Calculated properties

Task: estimate the r2SCAN result for Ga4Cu3MgCa2 (space group No. 115).
Answer: nearest-neighbour Cu–Ga distance 2.41 Å, nearest-neighbour Mg–Ga distance 2.64 Å and nearest-neighbour Ca–Cu distance 3.14 Å

Q: What does r2SCAN give for dinickel germanide (Ni2Ge) (space group No. 11)?
A: The atomic volume is 12 A^3/atom.